First-principles data

| Compound | System | Theory | Remark | Thermodynamic charge-state transition energy (-1/-2) from the top of the germanium valence band [eV] | Separation of the Ge conduction-band bottom from the -1/-2 charge-state transition level, E_CBM − ε [eV] | Et − Ev (-1/-2), a-GeO2 [eV] | Ec − E(-1/-2), amorphous GeO2 [eV] |
|---|---|---|---|---|---|---|---|
| vacant O site near the junction of GeO2 with the (110) surface of Ge | 0.3 Å into the amorphous GeO2 from interface 1, at a site bonded to 2 Ge | HSE | one site in one model; one charge is only metastable; the carrier is trapped on other atoms nearby; a charge may be bound only by the small cell; this method missed its lab check | -0.41 | 1.07 | 2.79 | 2.39 |